Formula; Space group; System; Functional; Remark; ΔHf [eV per atom]
BiSbTe3; No. 10; isolated sheet, number of layers: 1; r²SCAN+D4; doubtful: it includes the strain energy of another functional's geometry; -0.1
BaNbO3; No. 194; -; MACE-MPA-0 (machine-learned potential); -; -2.9
ZrTaC2; P4/mmm; -; PET-OMat-S (machine-learned potential); -; -0.8
Zr2CN; No. 166; -; PBE; doubtful: it includes the strain energy of another functional's geometry; -1.4